Within HSE06, the point defect N<sub>i</sub> in alpha-Al<sub>2</sub>O<sub>3</sub> (charge +1, spin 1, about C1 symmetry, nucleus: O with 4 Al at 1.89 to 1.99 Å, 2.47 Å from the atom with the most spin) (remark: a lower, rearranged state exists; the ground state is unsure) is found to have a ¹⁷O principal hyperfine coupling constant (smallest in magnitude) of -6.71 MHz, a principal component of A(¹⁷O) with the second-largest magnitude of -6.94 MHz, a ¹⁷O principal hyperfine coupling constant (largest in magnitude) of -16.9 MHz and an A<sub>iso</sub>^core(¹⁷O) of 2.40 MHz.